DFT results

Compound; System; Functional; Bader charge on a single O atom at 2.0 Å from the defect centre [e]; Mean QTAIM charge q(O) of 2 atoms 2.2 Å from the centre of the defect [e]; Bader charge on a single O atom at 2.5 Å from the defect centre [e]; Bader charge of one O atom 2.7 Å from the defect center (lower value of the 2 types at that distance) [e]; Bader charge on a single O atom at 2.7 Å from the defect centre, the higher of 2 distinct values there [e]; Bader charge on a single Hf atom at 3.1 Å from the defect centre [e]
m-hafnium oxide; S–Si defect pair (S(O)–Si(Hf)), q = 0, 4-fold coordinated O site, host O–Hf bond lengths 2.14–2.25 Å; r²SCAN; -1.44; -1.48; -1.29; -1.45; -1.28; 2.59